DFT results

compound & space group & functional & remark & mixing energy relative to Cd$_{3}$ZnTe$_{4}$ and Mg$_{3}$ZnTe$_{4}$ in the Pmm2 structure [meV per atom] \\
\hline
Mg$_{2}$CdZnTe$_{4}$ & Pmm2, orthorhombic & B1WC & doubtful: it includes the strain energy of another functional's geometry & 1.635 \\